Computed values

According to DFT-PBE, hexagonal InAl3 (#194) has a density of 4.173 g/cm³, a mean distance to the nearest neighbour of 2.887 Å, a lattice constant a of 5.918 Å, a lattice constant c of 5.135 Å and a mean distance from the Al site to its 12 nearest neighbours of 3.017 Å. According to DFT-PBEsol, orthorhombic BaSrHf2O6 (#38) has a density of 8.104 g/cm³, a mean distance to the nearest neighbour of 2.185 Å, a lattice constant a of 7.843 Å, a lattice constant b of 3.220 Å, a lattice constant c of 11.00 Å and a mean distance from the Hf site to its 6 nearest neighbours of 2.101 Å.